First-principles data

[HSE06] SrAg2SiO3Se [P1] (remark: doubtful): CBM effective mass = 0.27 m_0
[AK13] BaAl2O4 [P6322], -1.2% uniaxial strain parallel to [0001]: CBM effective mass = 0.57 m_0
[SOGGA] SrSn2NiF8 [P2/m]: CBM effective mass = 1.19 m_0
[PBEsol] PbMgAsO4F [C2/c]: CBM effective mass = 1.01 m_0
[PBEsol] Rb3CoH6 [Fm-3m]: CBM effective mass = 0.69 m_0
[r2SCAN] tetragonal ZrO2: CBM effective mass = 0.83 m_0
[mBJ] CsAs4N3O6 [P6/mmm], +3.6% shear strain between [1-100] and [11-20]: CBM effective mass = 0.54 m_0
[r²SCAN+D3(BJ)] C15H26O3S [P1], P = 1.5 GPa (remark: doubtful): CBM effective mass = 3.37 m_0
[r2SCAN] SrRhO6Br [P312] (remark: doubtful): CBM effective mass = 1.95 m_0
[optPBE-vdW] BrI [Cmcm], biaxially strained by -3% in the (001) plane, cell otherwise fixed (remark: doubtful: it relaxed to a cell whose proportions differ from the given one's by over 8%): CBM effective mass = 0.77 m_0
[GFN1-xTB (tight binding)] B2PAs [R3m], biaxially strained by +2.4% in the (10-10) plane, cell otherwise fixed: CBM effective mass = 0.42 m_0
[LDA] LaCuOSe [P4/nmm]: CBM effective mass = 0.35 m_0